r2SCAN-L run on AuSrBa2 (P4/mmm, No. 123), substitutional cesium on the barium site, on 1 of 16 sublattice sites (remark: doubtful: it includes the strain energy of another functional's geometry) finished: substitution energy E_sub = 0.73 eV
r2SCAN run on TiSrSi2O7 (Cmcm, No. 63), substitutional iron on the silicon site, on 1 of 8 sublattice sites finished: substitution energy E_sub = 6.29 eV
mBEEF run on Al2Ta3C (P4132, No. 213), substitutional germanium on the carbon site, on 1 of 4 sublattice sites finished: substitution energy E_sub = 3.03 eV
SCAN+rVV10 run on wolframite NbInO4, substitutional gallium on the niobium site, on 1 of 4 sublattice sites (remark: doubtful: it includes the strain energy of another functional's geometry) finished: substitution energy E_sub = 7.96 eV
r2SCAN run on CuNiLi2O4 (P2/m, No. 10), substitutional platinum on the nickel site, on 1 of 4 sublattice sites finished: substitution energy E_sub = 1.07 eV
vdW-DF-C09 run on tetragonal HfSrO3, substitutional titanium on the strontium site, on 1 of 8 sublattice sites (remark: doubtful: it includes the strain energy of another functional's geometry) finished: substitution energy E_sub = 4.66 eV
optB88-vdW run on AgSrSi (P63/mmc, No. 194), substitutional calcium on the strontium site, on 1 of 8 sublattice sites (remark: doubtful: it includes the strain energy of another functional's geometry) finished: substitution energy E_sub = 0.13 eV
HSE06 run on La5Rh2Au (Fmmm), Pd substituting for Rh, 1 in 8 finished: substitution energy E_sub = 0.12 eV
PBEsol run on Pb4SSe2Te (R3m), Sb substituting for Pb (next to 3 Se and 3 Te), 1 in 16 finished: substitution energy E_sub = 1.09 eV
HSE06 run on Tl2NaKO2 (Cm, No. 8), substitutional lead on the thallium site (site 1 of 2), on 1 of 12 sublattice sites (remark: doubtful: it includes the strain energy of another functional's geometry) finished: substitution energy E_sub = 0.41 eV
r2SCAN run on Ga2Mo2C (P63/mmc, No. 194), substitutional aluminum on the molybdenum site, on 1 of 16 sublattice sites (remark: doubtful) finished: substitution energy E_sub = 0.89 eV
LAK run on Al5W (P6322, No. 182), substitutional rhenium on the tungsten site, on 1 of 6 sublattice sites (remark: doubtful: it includes the strain energy of another functional's geometry) finished: substitution energy E_sub = -0.49 eV
HSE06 run on Y4PtAl3 (Pmm2), Ir substituting for Pt, 1 in 4 finished: substitution energy E_sub = 0.84 eV
SevenNet-l3i5 (machine-learned potential) run on Mg3Y3AgCuZn (P3), Al substituting for Zn, 1 in 6 finished: substitution energy E_sub = -0.23 eV
HSE06 run on Ti13Ba2O22 (Cmce, No. 64), substitutional carbon on the oxygen site (site 5 of 7), on 1 of 44 sublattice sites finished: substitution energy E_sub = 4.60 eV
PBEsol run on monoclinic Y2O3, substitutional gadolinium on the yttrium site (site 2 of 3), on 1 of 18 sublattice sites finished: substitution energy E_sub = 0.25 eV